Simulation summary

Q: What does r²SCAN give for a (100)-oriented surface of YNiZnSi2 (I-4m2, #119) (slab thickness = 3.9 Å)?
A: The surface energy σ is 1.59 J m⁻².

Q: What does optB86b-vdW+SOC give for NpAsS (P4/nmm, #129)?
A: The mean density of states in a window of roughly ±0.2 eV centred on E_F is 1.818 states/eV per atom, the maximum local spin moment is 3.045 μ_B and the max. abs. orbital moment on a single atom is 2.309 μ_B.

Task: estimate the r²SCAN result for a (11-20)-oriented surface of Li4SrAs2 (R-3m, #166) (slab thickness = 6.6 Å).
Answer: E_vac − E_VBM 3.93 eV

Task: estimate the PBEsol result for Zn substituting for Al in CoNi3Al4 (Cmmm) (4.17% Zn).
Answer: mean density of states in a window of roughly ±0.4 eV centred on E_F 0.520 states/eV per atom, spin polarization near E_F -0.99 % and maximum local spin moment 0.354 μ_B

Task: estimate the PET-OMat-S (machine-learned potential) result for the (010) surface of Rh3CuZn2 (Cmmm) (12.6 Å film).
Answer: surface energy σ 1.62 J m⁻²

Task: estimate the LDA result for a neutral Sn interstitial (Sn_{i}) in CaLaInSn (F-43m, #216) (32 atoms per supercell).
Answer: mean density of states in a window of roughly ±0.4 eV centred on E_F 0.645 states/eV per atom

Task: estimate the optPBE-vdW result for the (11-20) surface of Cd3ZnSTe3 (R3m) (11.0 Å film).
Answer: EA 4.29 eV

Q: What does PBEsol give for Pb5SSe2Te2 (I4mm, #107)?
A: The formation energy from the elements is -0.44 eV atom⁻¹.

Q: What does r²SCAN give for the neutral S vacancy (V_{S}) in Zn4S2SeTe (Pmm2, #25) (32-atom supercell, elemental reference states)?
A: The formation energy E_f is 4.03 eV.

Q: What does PBEsol give for Ge7SiC4 (P3m1, #156)?
A: The mean density of states in a window of roughly ±0.4 eV centred on E_F is 0.236 states/eV per atom.

Q: What does PET-MAD-S 1.6 (machine-learned potential) give for As at the Te position (As_{Te}) (next to 3 Hf) in a sheet of Hf3TiTe8 (1 out of 24)?
A: The ΔE_sub is 0.96 eV.

Task: estimate the HSE06 result for Ba5Sr4 (I4/mmm, #139).
Answer: calculated VBM–CBM gap 0.00 eV

Q: What does LDA give for Fe13Ge3 (Pm-3m, #221)?
A: The mean density of states in a window of roughly ±0.4 eV centred on E_F is 1.022 states/eV per atom, the spin polarization near E_F is -11.17 % and the maximum local spin moment is 2.395 μ_B.

Q: What does PBEsol give for a (10-11)-oriented surface of Cu4Al (P-3m1, #164) (slab thickness = 9.0 Å)?
A: The surface energy σ is 1.50 J m⁻².

Task: estimate the PET-OMat-S (machine-learned potential) result for Bi at the Te position (Bi_{Te}) (site 1 of 3) in Ag2SnTe3 (Fdd2, #43) (1 out of 12).
Answer: ΔE_sub 0.61 eV

Task: estimate the vdW-DF-C09 result for a (100) film of Au4Ag5In (about 7 Å thick (on the ordered crystal's own axes), with Li for the outermost Ag) (remark: doubtful).
Answer: mean density of states in a window of roughly ±0.2 eV centred on E_F 0.236 states/eV per atom

Task: estimate the HSE06 result for ZrSnO4 (I-4m2, #119).
Answer: average volume per atom 14.0 A^3/atom

Q: What does r²SCAN+D3(BJ) give for Zn at the Al position (Zn_{Al}) (site 2 of 4) in Al2TeSe (P3m1, #156) (1 out of 16)?
A: The lattice parameter a is 3.934 Å, the c is 16.40 Å, the average distance from the dopant site to its 4 nearest neighbors is 2.507 Å and the ΔV_atom/V_atom is -1.654 %.

Task: estimate the SevenNet-l3i5 (machine-learned potential) result for As at the Te position (As_{Te}) in Mg3Se2Te (Cc, #9) (1 out of 8).
Answer: ΔE_sub 1.02 eV

Q: What does HSEsol give for a 2D sheet of AsSeCl (P2_1/m, #11) (N = 2 layers)?
A: The E_vac − E_VBM is 6.45 eV.

Q: What does PBEsol give for a (100)-oriented surface of CoSi (Pnma, #62) (slab thickness = 5.3 Å)?
A: The vacuum work function is 4.98 eV.
Experimentally, CoSi (P213) has a work function of 4.87 eV (polycrystal).

Task: estimate the r²SCAN result for neutral antisite C on the N sublattice (C_{N}) in a sheet of NiCuC4N4 (20 atoms per supercell).
Answer: total spin magnetic moment of the cell 1 μ_B and maximum local spin moment 0.665 μ_B

Task: estimate the PBEsol result for the (110) surface of MgGeN2 (I-42d) (10.0 Å film).
Answer: surface energy σ 1.87 J m⁻²

Q: What does r²SCAN+SOC give for Ag at the Bi position (Ag_{Bi}) in Pt5GaBi (P4/mmm, #123) (1 out of 4) (remark: doubtful: it includes the strain energy of another functional's geometry)?
A: The ΔE_sub is 0.64 eV.